Calculated properties

With SevenNet-0 (machine-learned potential), we obtain for CMoTi (I4̄m2) (remark: without LO-TO splitting) a top zone-centre optical mode of 750 cm^-1.
With PET-MAD-S 1.6 (machine-learned potential), we obtain for AsIn₅P₃Sb (R3m) (remark: without LO-TO splitting) a top zone-centre optical mode of 326 cm^-1.
Calculations on Au₂InSb₂Sn (R3m) with MACE-MPA-0 (machine-learned potential) (remark: doubtful: it relaxed to a cell whose proportions differ from the given one's by over 8%; without LO-TO splitting) yield a top zone-centre optical mode of 117 cm^-1.
With PBE+D3(BJ), we obtain for ordered BiBr₀.₅I₂.₅ (Cm) (remark: without LO-TO splitting) a top zone-centre optical mode of 143 cm^-1.
Calculations on IrNiSi2 (Pmc21) with PET-OMat-S (machine-learned potential) (remark: without LO-TO splitting) yield a top zone-centre optical mode of 418 cm^-1.
With PBEsol, we obtain for Ge₂Mn₂Th (I4/mmm) (remark: without LO-TO splitting) a top zone-centre optical mode of 290 cm^-1.
With PBEsol, we obtain for AlAs₃In₄P₂ (C2) (remark: without LO-TO splitting) a top zone-centre optical mode of 406 cm^-1.
With SevenNet-0 (machine-learned potential), we obtain for FeGa₂Pt (P4/mmm) (remark: without LO-TO splitting) a top zone-centre optical mode of 217 cm^-1.